ordered Sn2.5Ge0.5Si2C (Cm), +2% (001) biaxial strain, out-of-plane dimension fixed by DFT-HSE06 => ΔE vs. the undeformed cell 10.82 meV atom⁻¹, avg. in-plane stress (+ = tension) 3.813 GPa
2H-gold, uniaxial strain ∥ [11-20]: +0.5% by DFT-PBEsol (remark: doubtful: the k-mesh, or the interpolation on it, may be too coarse) => ΔE vs. the undeformed cell 0.189 meV atom⁻¹, uniaxial normal stress (compression negative) 0.701 GPa
tetradymite-type Bi2Te2Se (R-3m), +3% uniaxial strain along [1-100], other dimensions held by r²SCAN+D3(BJ)-ATM => ΔE vs. the undeformed cell 6.495 meV atom⁻¹, uniaxial normal stress (compression negative) 2.060 GPa
ZrS2 (zirconium(IV) sulfide) (R-3m), +3% equibiaxial strain in (0001) by r²SCAN+rVV10 => ΔE vs. the undeformed cell 19.65 meV atom⁻¹, avg. in-plane stress (+ = tension) 4.361 GPa
Cs2AuAs (Cmcm), +1.5% biaxial strain in the (001) plane by DFT (LDA) (remark: doubtful: it relaxed to a cell whose proportions differ from the given one's by over 8%) => ΔE vs. the undeformed cell 2.559 meV atom⁻¹, avg. in-plane stress (+ = tension) 0.835 GPa
RuCo2NiSi8 (P4/mmm), +1% equibiaxial strain in (001) by DFT-PBEsol => ΔE vs. the undeformed cell 0.833 meV atom⁻¹, avg. in-plane stress (+ = tension) 0.949 GPa
GaN (gallium(III) nitride) (R3m), -1.6% equibiaxial strain in (0001) by GFN1-xTB (tight binding) => ΔE vs. the undeformed cell 4.591 meV atom⁻¹, avg. in-plane stress (+ = tension) -3.637 GPa
LuSc3S4F4 (I4mm), +2.25% equibiaxial strain in (110) by SevenNet-0+D3(BJ) (machine-learned potential) => ΔE vs. the undeformed cell 6.898 meV atom⁻¹, avg. in-plane stress (+ = tension) 3.338 GPa
ordered GaTe0.5S0.5 (P63mc), +0.8% equibiaxial strain in (0001) by DFT (LDA) => ΔE vs. the undeformed cell 0.987 meV atom⁻¹, avg. in-plane stress (+ = tension) 0.829 GPa
MgAlIn2 (I-4m2), -3% equibiaxial strain in (001) by LAK (remark: doubtful) => ΔE vs. the undeformed cell 7.867 meV atom⁻¹
NiCu4 (I4/m), -1.2% equibiaxial strain in (001) by PET-OMAD-S (machine-learned potential) => ΔE vs. the undeformed cell 1.623 meV atom⁻¹, avg. in-plane stress (+ = tension) -2.041 GPa
BeCd2ZnS4 (R3m), uniaxial strain ∥ [11-20]: -1.2% by PET-OMAD-S+D3(BJ) (machine-learned potential) => ΔE vs. the undeformed cell 0.599 meV atom⁻¹, uniaxial normal stress (compression negative) -0.795 GPa